Calculated properties

Task: estimate the rev-vdW-DF2 result for the reaction RuO(EtCp)* → Ru(EtCp)* + O* on Ru(10-11) (remark: this method puts whole depositions too far uphill).
Answer: reaction energy with each species adsorbed separately -0.52 eV